At the DD-r2SCAN level, the oxygen self-interstitial in m-hafnium oxide (μ_tot(q = -1) = 1 μB, μ_tot(q = -2) = 0 μB) (remark: one charge is never the lowest (negative U); the host also self-traps holes; from an extrapolated curve; such barriers missed their lab check, and real ones can be far lower) shows a hole capture barrier E_b (classical, CCD, initial charge state q = -2) of 0.19 eV.
According to HISS, sulfur incorporated on the nitrogen sublattice in β-silicon nitride [P6_3/m, no. 176] (N site, CN = 3 (Si), d_avg = 1.73 Å, M = 1 μB (q = 0), 0 μB (q = -1)) (remark: one charge is never the lowest (negative U); such barriers missed their lab check, and real ones can be far lower) has a ΔE_b for electron capture, q = 0 (classical, from potential energy curves along the configuration coordinate) of 0.11 eV, an E_b (Marcus), electron capture, q = 0 of 0.13 eV and a Marcus barrier for hole capture in charge state -1 of 1.53 eV.
At the r2SCAN meta-GGA level, a carbon-on-silicon antisite defect paired with hydrogen in an interstitial position in 4H-silicon carbide [P6_3mc, no. 186] (at the k site of Si, total magnetic moment 1 μ_B for q = 0 and 0 μ_B for q = -1) (remark: such barriers missed their lab check, and real ones can be far lower) shows a ΔE_b for electron capture, q = 0 (classical, from potential energy curves along the configuration coordinate) of 0.01 eV, an E_b (Marcus), electron capture, q = 0 of 0.02 eV and a Marcus barrier for hole capture in charge state -1 of 1.14 eV.
According to r2SCAN meta-GGA, N on Ga's site in wurtzite GaN [P63mc] (net spin 1 μB at charge -1 and 2 μB at charge -2) (remark: the spin is unsure; such barriers missed their lab check, and real ones can be far lower) has a ΔE_b for electron capture, q = -1 (classical, from potential energy curves along the configuration coordinate) of 0.09 eV, an E_b (Marcus), electron capture, q = -1 of 0.09 eV and a Marcus barrier for hole capture in charge state -2 of 0.90 eV.